Simulation summary

We ran HSE06 on YAuCu (space group I4mm, #107) (remark: without LO-TO splitting) and found that its highest phonon wavenumber at q = 0 (without LO–TO splitting) is 189 cm⁻¹. We ran PBEsol+U on 3R-copper gallium oxide (at p = 2.5 GPa) and found that its mean electronic dielectric constant ε∞ is 5.194, its long-wavelength index of refraction (isotropic average) is 2.279 and its optical birefringence (extraordinary minus ordinary) is -0.162. When NaAlSe2 (space group I-42d, #122) is calculated with G0W0+BSE, the n_BSE(589 nm) is 2.241. When ZnAl2SnO6 (space group P-3m1, #164) ((0001)-plane biaxial strain: +1.6%) is calculated with r²SCAN+D3(BJ), the E_strain is 6.070 meV per atom and the avg. in-plane stress (+ = tension) is 5.040 GPa. When Hf2Ta2Al3 (space group P6/mmm, #191) is calculated with r2SCAN, the crystallographic density Dx is 10.77 g/cm3, the average nearest-neighbor distance ⟨dNN⟩ is 2.689 Å, the unit-cell parameter a is 5.221 Å, the unit-cell edge length c is 5.227 Å and the avg. NN distance at the Ta site (15 neighbors) is 3.113 Å. We ran MS-PBEl on ordered PbS0.75Se0.25 (space group Pmmm, #47) (remark: doubtful) and found that its CBM effective mass is 0.17 m_e. When TiZn2Si (space group P4/mmm) (-1% biaxial strain in the (001) plane) is calculated with PBEsol (remark: without LO-TO splitting), the highest phonon wavenumber at q = 0 (without LO–TO splitting) is 357 cm⁻¹. When ordered MgSe0.5Te0.5 (space group I-42d, #122) is calculated with PET-OMat-S (machine-learned potential), the volume is 30.5 Å³/atom.